Simulation summary

The (100) face of TaRh2Al (space group I4/mmm) (10.1 Å thin film) was studied in SevenNet-l3i5 (machine-learned potential), where its surface energy σ equals 1.93 J/m2.
Within optB86b-vdW, the (11-20) surface of Ag3Te (space group P63/mmc) (9.2 Å film) (remark: doubtful: it includes the strain energy of another functional's geometry) is found to have a surface energy σ of 0.60 J/m2.
Within PET-MAD-S 1.6 (machine-learned potential), the (010) surface of MgPb2SnSe4 (space group C2/m) (8.3 Å film) is found to have a surface energy σ of 0.29 J/m2.
The (110) surface of BaSr3Zn2 (space group C2/m) (4.3 Å film) was studied in PBEsol, where its surface energy σ equals 0.50 J/m2.
Within r2SCAN, the (110) face of Zr2Pt2GaBi (space group I-42d) (11.2 Å thin film) is found to have a surface energy σ of 1.69 J/m2.
Within PBEsol, the (10-10) face of Mg3PtPd2Ga3 (space group P-62m) (6.0 Å thin film) is found to have a surface energy σ of 1.29 J/m2.
Within PBEsol, the (101) surface of CrRu5Al4 (space group P4/mmm) (11.6 Å film) is found to have a surface energy σ of 2.95 J/m2.
The (11-20) face of Ti2InN (space group R-3m) (7.7 Å thin film) was studied in HSE06 (remark: doubtful: it includes the strain energy of another functional's geometry), where its surface energy σ equals 1.76 J/m2.
Within r2SCAN, the (001) face of Sc5Rh6Ga (space group Immm) (20.0 Å thin film) is found to have a surface energy σ of 1.88 J/m2.
Within HSE06, the (110) surface of Ti2TaBi (space group P4/mmm) (9.8 Å film) (remark: doubtful: it includes the strain energy of another functional's geometry) is found to have a surface energy σ of 1.35 J/m2.
Within r2SCAN, the (11-20) face of Sr2NiCu3Si2 (space group P3m1) (6.1 Å thin film) is found to have a surface energy σ of 1.17 J/m2.
The (010) face of La3Co2Ga3 (space group C2/m) (10.9 Å thin film) was studied in r2SCAN, where its surface energy σ equals 1.35 J/m2.
Within PBEsol, the (010) surface of K2BC3N3 (space group Fdd2) (6.6 Å film) is found to have a surface energy σ of 0.19 J/m2.
Within PBEsol, the (100) face of Y5P4S (space group I4/m) (8.8 Å thin film) is found to have a surface energy σ of 1.17 J/m2.
The (10-10) surface of wurtzite CdTe (space group P63mc) (4.0 Å film) was studied in r2SCAN, where its surface energy σ equals 0.22 J/m2.
The (110) face of W3GeSi5 (space group I4mm) (9.1 Å thin film) was studied in HISS (remark: doubtful: it includes the strain energy of another functional's geometry), where its surface energy σ equals 2.61 J/m2.
The (100) face of Ta5Pt (space group C2/m) (19.3 Å thin film) was studied in r2SCAN+SOC (remark: doubtful: it includes the strain energy of another functional's geometry), where its surface energy σ equals 3.62 J/m2.
The (11-20) face of HgZn2Te3 (space group P3m1) (6.6 Å thin film) was studied in PET-OMat-S (machine-learned potential), where its surface energy σ equals 0.18 J/m2.
Within N12, the (001) face of Al2VO5 (space group Cmcm) (9.6 Å thin film) (remark: doubtful: it includes the strain energy of another functional's geometry) is found to have a surface energy σ of 0.83 J/m2.
The (100) face of Al2BP3 (space group Imm2) (3.6 Å thin film) was studied in PBEsol, where its surface energy σ equals 0.79 J/m2.
Within HSE06, the (0001) surface of RhCo3 (space group P63/mmc) (6.1 Å film) (remark: doubtful: it includes the strain energy of another functional's geometry) is found to have a surface energy σ of 1.18 J/m2.
Within LDA, the (110) face of Ni (nickel) (7.3 Å thin film) (remark: doubtful: it includes the strain energy of another functional's geometry) is found to have a surface energy σ of 2.96 J/m2. As measured, Ni (Fm-3m) has a mean surface energy of 1.9 J/m².
The (11-20) face of Ti2CSb (space group R-3m) (4.8 Å thin film) was studied in HISS (remark: doubtful: it includes the strain energy of another functional's geometry), where its surface energy σ equals 1.92 J/m2.
The (101) surface of HfPd4Zn5 (space group P4/mmm) (12.1 Å film) was studied in HSE06 (remark: doubtful: it includes the strain energy of another functional's geometry), where its surface energy σ equals 1.58 J/m2.
Within PBEsol, the (100) surface of Y2Pt2Sn (space group P4/mbm) (11.4 Å film) is found to have a surface energy σ of 1.50 J/m2.
The (11-20) face of InBSb2 (space group P3m1) (8.1 Å thin film) was studied in MACE-MPA-0 (machine-learned potential), where its surface energy σ equals 0.16 J/m2.
The (001) face of Y3Sc2 (space group C2/c) (8.3 Å thin film) was studied in HISS (remark: doubtful: it includes the strain energy of another functional's geometry), where its surface energy σ equals 1.28 J/m2.
The (10-11) face of Ta7Cr6 (space group R-3m) (12.6 Å thin film) was studied in HSE06 (remark: doubtful: it includes the strain energy of another functional's geometry), where its surface energy σ equals 3.25 J/m2.
Within vdW-DF3-opt1, the (101) face of Ti3Cu2Ga (space group P4/mmm) (10.8 Å thin film) (remark: doubtful: it includes the strain energy of another functional's geometry) is found to have a surface energy σ of 2.24 J/m2.
Within r2SCAN+D3(BJ), the (100) face of Ti2Al (space group Pnma) (10.2 Å thin film) is found to have a surface energy σ of 2.49 J/m2.
The (100) face of V5GaAl2 (space group I4/mmm) (5.5 Å thin film) was studied in BEEF-vdW (remark: doubtful: it includes the strain energy of another functional's geometry), where its surface energy σ equals 2.06 J/m2.
Within PBEsol, the (11-20) surface of SrGaSiH (space group P3m1) (8.3 Å film) is found to have a surface energy σ of 0.93 J/m2.